Computed values

With SCAN, we obtain for Mn2C (Pnnm) (ε = +1.6% along [010], all other strain components zero) (remark: doubtful) a longitudinal stress in uniaxial tension (+) or compression (−) of 4.236 GPa.
With PET-MAD-S 1.6 (machine-learned potential), we obtain for SnCs2Cl5Br (I4mm) a bulk modulus of 12 GPa.
Calculations on In7Ir2Ca (I4/mmm) with HSE06 yield a mean atomic volume of 22.8 Å³/atom.
Calculations on CoNiV2Sb4 (P-3m1) (+1.5% biaxial strain in the (0001) plane, other dimensions held) with r2SCAN yield a strain energy of 6.149 meV atom⁻¹ and a mean in-plane stress σ∥ (positive = tensile) of 3.505 GPa.
With r2SCAN, we obtain for AuSi4P2 (C2/m) a mean atomic volume of 17.9 Å³/atom.
Calculations on SiSn (P3m1) with PBEsol yield a computed direct gap Eg,dir of 0.222 eV.
Calculations on CoCrF6 (R-3) with TM yield an electronic DOS in a window of about ±0.2 eV centered on the Fermi energy of 0.654 states/eV per atom, a degree of spin polarisation around EF of -100 % and a maximum site-projected spin moment of 2.968 μ_B.
Calculations on TaMo2VSe8 (P3m1) ([11-20] axis strained uniaxially by +0.75%) with HSE06 yield a net magnetic moment μ of 0.13 μB/atom.
Calculations on Sr2ScInTe4 (P2/m) with PBEsol yield a mean atomic volume of 32.1 Å³/atom.
With HSE06@PBE, we obtain for PbSO3 (P21/m) (+3.6% shear strain between [010] and [100]) a computed direct gap Eg,dir of 4.353 eV.
Calculations on Ge3Si3C4 (R3m) with SevenNet-l3i5 (machine-learned potential) yield a softest optical mode frequency at q = 0 (negative if unstable) of 42.95 cm^-1.
With r2SCANh, we obtain for In7Te10 (R32) (+1.5% isotropic strain within the (0001) plane) a computed direct gap Eg,dir of 1.851 eV.
With r2SCAN, we obtain for Al5Ni3IrRu (P-1) (P-1-type order, 67% pairs of dissimilar atoms) an electronic DOS in a window of about ±0.4 eV centered on the Fermi energy of 0.518 states/eV per atom and a ΔE relative to the Cm configuration of 1.234 meV atom⁻¹.
Calculations on Al4CuPd3La2 (P-4m2) with PBEsol+SOC (remark: doubtful) yield an electronic DOS in a window of about ±0.2 eV centered on the Fermi energy of 0.712 states/eV per atom.
In experiments on unstrained SnCo2Mn (Fm-3m), the saturation moment per atom is 1.24 μB (low temperature compared to Tc, SQUID magnetometry). Calculations on SnCo2Mn (Fm-3m) ([110] axis strained uniaxially by +1%) with PBEsol yield a net magnetic moment μ of 1.25 μB/atom.
Calculations on BiLa3Se2 (P-3m1) with r2SCAN yield an electronic DOS in a window of about ±0.2 eV centered on the Fermi energy of 0.482 states/eV per atom.
Calculations on Ti2Nb2C3 (R-3m) with r2SCAN yield a theoretical density of 6.250 g/cm³, a mean nearest-neighbour distance of 2.168 Å, a cell parameter a of 3.128 Å, a c-axis lattice parameter of 29.88 Å and a ⟨d⟩ from the Nb site to its 6 NNs of 2.238 Å.
Calculations on ZnCuY4 (P4/mmm) with OFR2 yield a heat of formation of -0.17 eV/atom.
With r2SCAN, we obtain for Al3In2AsSb4 (R3m) a heat of formation of -0.29 eV/atom.
Calculations on RuHf6TeSe (P-6) with PBEsol yield an electronic DOS in a window of about ±0.2 eV centered on the Fermi energy of 0.586 states/eV per atom.
Calculations on MnFe8Pt3Pd4 (P4mm) (on the lattice of MnFe8Co3Pd4) with r2SCAN (remark: doubtful) yield a G_VRH of 84.25 GPa, a Hill-averaged Young's modulus of 227.4 GPa, a c11 of 340.0 GPa, a c12 of 163.2 GPa, a c13 of 239.9 GPa and a c33 of 316.2 GPa.
With PET-OMat-S+D3(BJ) (machine-learned potential), we obtain for C6H4ClNO (P2_1) (at a pressure of 0.5 GPa) (remark: doubtful: it relaxed to a cell whose proportions differ from the given one's by over 8%) a mean atomic volume of 10.7 Å³/atom.
With r2SCAN, we obtain for Pd2Co3Fe2 (C2/m) a net magnetic moment μ of 1.71 μB/atom.
With PBEsol, we obtain for Cd2UP2O10 (C2/m) (remark: doubtful) a lattice parameter β (conventional cell) of 111.1 °.